DFT results

Within DFT (r2SCAN), Ba3Hf2O7 in I4/mmm is found to have a volume of 16 Å³/atom.